Simulation summary

the gas-phase dissociation SiHMe3 → SiHMe2 + CH3 was studied in CCSD(T)//ωB97X-D3(BJ) (remark: not checked against measurements), where its bond dissociation energy at 0 K equals 3.87 eV.